Formula, Space group, System, Functional, Result
Hf5Si3, P63/mcm, "Nb substituting for Hf (15-fold site), 5% Nb", DFT (PBE), density of states within about 0.4 eV of the Fermi level 0.535 states/eV per atom
GeSiO4, I41md, "B substituting for Ge, 1 in 6", MACE-MPA-0 (machine-learned potential), substitution energy 1.20 eV
NiAs-type nickel(II) telluride, -, -, DFT-LDA, density of states within about 0.2 eV of the Fermi level 0.611 states/eV per atom
TiCuAl3, P3m1, -, DFT (PBEsol), density of states within about 0.4 eV of the Fermi level 0.570 states/eV per atom
BaFe2S3, Cmcm, "(110) surface, 6.8 Å film", DFT (PBE), work function 3.45 eV
Al2GaP2As, P3m1, "(11-20) surface, slab thickness = 5.9 Å", HSE06+D3(BJ), electron affinity 4.83 eV
Ga2AlSbAs2, Cm, "germanium on the arsenic site (next to 1 Al and 3 Ga), doped with 25% germanium", r2SCAN meta-GGA, lattice constant a 13.68 Å; lattice constant b 4.086 Å; lattice constant c 5.907 Å; mean distance from the doped site to its 4 nearest neighbours 2.447 Å; change in volume per atom 0.275 %
Chevrel-phase Mo6TlSe8, -, "bromine on the selenium site (3-fold site), 1/16 substitution", DFT (PBEsol), density of states within about 0.4 eV of the Fermi level 0.482 states/eV per atom
calcium magnesium silicide (CaMgSi), Pnma, "(010) surface, slab thickness = 8.8 Å", DFT (PBEsol), ionization energy 3.34 eV
CaGaGeH, P3m1, "(11-20) surface, slab thickness = 6.2 Å", PBE0@PBE, electron affinity 3.18 eV
Pt2In3Sn, R3m, -, DFT (PBE), density of states within about 0.4 eV of the Fermi level 0.395 states/eV per atom
ZnPt, -, "slab cut parallel to the (001) plane, about 7 Å thick, with aluminum in place of the outermost platinum", DFT (PBE), work function 4.22 eV